Calculations on hexafluoroacetylacetone (enol) adsorbed on bare In0.5Ga0.5As(110) (coverage 0.69 per nm², intact) with RPBE-D3//r2SCAN+rVV10 (remark: the same calculation in r2SCAN+rVV10 missed its lab check; the alloy is an ordered stand-in) yield an adsorbate binding energy E$_{b}$ (more negative = stronger binding) of -0.51 eV.
With transition-state theory on HSE06-D3(BJ)//r2SCAN+rVV10 with a ωB97M-V cluster correction, we obtain for the etch step (*N)2(*NH)SiF + HF(g) + H2O(g) → (*N)2SiF2···*NH2 + H2O(g) (HF adding across the Si-N back bond (to *NH), with H2O as the proton's relay; biaxially strained by -4%) on β-Si$_{3}$N$_{4}$(0001) with NH$_{2}$ and NH coverages of 6.0 and 6.0 nm⁻² (simulation cell of 1.38 nm²) (remark: r2SCAN+rVV10 missed its lab check on barriers; other bonds change too; the products lie above the transition state; this method's largest rise lies between other states) a log10 of the rate constant in s⁻¹ for passage from the adsorbed state through the TS at 25 °C of -15.9, a log10 of the rate constant in s⁻¹ for passage from the adsorbed state through the TS at 250 °C of -3.8 and a log10 of the rate constant in s⁻¹ for passage from the adsorbed state through the TS at 600 °C of 2.5.
With PBEsol ΔSCF on r2SCAN geometries, we obtain for a N substitutional paired with a Be substitutional in cubic diamond (C) (charge -1, atom: N with 3 C at 1.51 Å and 1 Be at 1.65 Å, part of the defect) (remark: such values missed their lab check; one k-point can split like atoms by about 0.3 eV) a ΔE$_{B}$(N 1s) relative to N_C (q = +1) of -3.37 eV.
Calculations on HCOOH* → HCO* + OH* on the Rh(211) surface with 1.7 (EtCp) nm⁻² preadsorbed (in-plane cell area 1.78 nm²) with optB88-vdW//rev-vdW-DF2 (remark: the same calculation in rev-vdW-DF2 missed its lab check on clean surfaces' barriers; the clean surface's cell may differ in width) yield an E$_{TS}$(covered) − E$_{TS}$(clean), both relative to the gas phase of -0.10 eV.
With r2SCAN-D4//ωB97X-D3(BJ), we obtain for the gas-phase dissociative ionization e⁻ + SbH2(NHtBu) → SbH2⁺ + NHtBu + 2 e⁻ (remark: not checked against measurements) a 0 K thermochemical threshold energy of 10.98 eV.
With optB88-vdW//rev-vdW-DF2, we obtain for Ir(acac)3 adsorbed on Ir(111) precovered with 3.7 CO per nm² (1.61 nm² cell, acac: acetylacetonate) (remark: the same calculation in rev-vdW-DF2 missed its lab check on clean surfaces) an adsorption energy ΔE$_{ads}$ (exothermic negative) of -1.68 eV and an adsorption energy relative to that on the clean surface (positive = destabilized) of 0.54 eV.
Calculations on an ordered monolayer of the alcohol C8H18O (R-OH → RO* + H*, R = octyl, H* on a surface anion) on uncoated beta-Ga$_{2}$O$_{3}$(010) (Γ = 1.46 molecules nm⁻², 1/cell) with r2SCAN+rVV10 on rev-vdW-DF2 geometries (remark: not checked against measurements; the uncoated surface has a lower, rebuilt form; includes a rearrangement of the surface) yield an average reaction energy per adsorbate (uncoated surface and gas as reference, negative = favourable) of -3.27 eV.
With CCSD(T)//ωB97X-D3(BJ), we obtain for the gas-phase dissociation SiCpF3 → SiF3 + Cp (remark: not checked against measurements) an energy required to break the bond at T = 0 K of 3.55 eV.
With rev-vdW-DF2, we obtain for Al(CH3)3 adsorbed on Mo(321) precovered with 3.6 N(CH3)2 per nm² (1.11 nm² cell) (remark: a rough estimate, and no saddle) a penetration energy of the molecule through the preadsorbed layer vs. gas phase of 0.54 eV.
Calculations on Ti dopant on the Ge lattice site at the Shockley partial with 90° between its line and Burgers vector in Ge (space group #227) (Burgers vector 1/6⟨112⟩, line along ⟨110⟩, glide plane (111), core structure: glide set, with the double-period reconstruction, one defect per 16.1 Å of line) with HSE06 on r2SCAN geometries (remark: the same calculation in r2SCAN missed its lab check in Si; an electronic state is unsure) yield a binding energy to the dislocation in charge state -1 (positive = attractive) of 1.27 eV and a binding energy to the dislocation in charge state 0 (positive = attractive) of 1.06 eV.
With TASK on r2SCAN geometries, we obtain for manganese-doped R3m InGaZnO$_{4}$ with a dopant concentration of 1.4×10²¹ cm⁻³ (11.1% of the indium sites) (crystalline, separate Ga and Zn layers, periodic dopants (q = 0), undoped r2SCAN cell, w/o SOC) (remark: not checked against measurements) a theoretical average energy of the lowest in-gap majority-spin Mn d state, referenced to the valence band maximum of 0.89 eV, a theoretical bottom of the lowest majority-spin Mn d level in the gap (above the valence band edge) of 0.85 eV, a theoretical upper edge of the lowest majority-spin Mn d gap state, relative to the VBM of 0.93 eV, a filling of the lowest majority-spin Mn d level in the forbidden gap of 100 % and a share on Mn of the lowest majority-spin Mn d level in the gap of 50 %.
With harmonic transition-state theory on RPBE//rev-vdW-DF2, we obtain for the reaction Co(acac)3* → Co(acac)2* + acac* on Si-terminated CoSi2(111) precovered with 16.1 Si per nm² (1.49 nm² cell, acac: acetylacetonate) (remark: the barrier may be far too high, as the path may not begin at the reactant's lowest pose; DFT didn't follow the whole path; may be too fast, as any rise to the separated fragments isn't counted; the reactant is unbound in this method, so this means little) a 200 °C forward rate constant, log10(k/s⁻¹) of 7.4, a 300 °C forward rate constant, log10(k/s⁻¹) of 8.9 and a 400 °C forward rate constant, log10(k/s⁻¹) of 10.0.